DFT results

r2SCAN ΔSCF gives the lithium interstitial adjacent to a substitutional gallium dopant in diamond cubic silicon (charge 0, atom: Si with 3 Si at 2.35 to 2.38 Å, 1 Ga at 2.43 Å and 1 Li at 2.70 Å, 2.4 Å from the defect) (remark: such values missed their lab check; one k-point can split like atoms by about 0.3 eV; the frozen core may make Si's shifts 10 to 20% too large) a Si 2p core-electron binding energy shift (ΔCEBE) relative to the pristine lattice of -0.27 eV, a Si 2p BE shift due to initial-state effects, relative to the perfect lattice of -0.23 eV and a screening contribution to the Si 2p binding-energy shift with respect to the pristine crystal of -0.04 eV.